r2SCAN run on LaScN2 [R3m, no. 160], at the lattice parameters of YScN2 finished: near-Fermi-level density of states (DOS, window half-width ≈ 0.4 eV) = 0.160 states/eV per atom